potassium hydrosulfide (KSH) in P2₁/m
functional: GW (G₀W₀@r²SCAN)
computed band gap Eg: 5.95 eV

RbGeON in Pca2₁
functional: HSE06
computed band gap Eg: 4.30 eV